Formula	Symmetry	Case	Functional	Maximum PF/τ at 300 K with a Seebeck coefficient of at least 100 μV/K in magnitude [×10¹⁰ W/(m K² s)]
In(TeO3)Cl	P21/c, No. 14	conduction-band electrons	HSE06+SOC	9.0